Computed values

PdLi$_2$As$_2$ (P2$_1$/c) / DFT-r2SCAN / ΔE$_f$: -0.66 eV atom⁻¹
MnP-type FeP (Pnma), no spin / DFT-r2SCAN / ΔE$_f$: -0.37 eV atom⁻¹; vs expt.: FeP (Pnma): formation enthalpy -117 kJ/mol, or -0.606 eV/atom (298 K)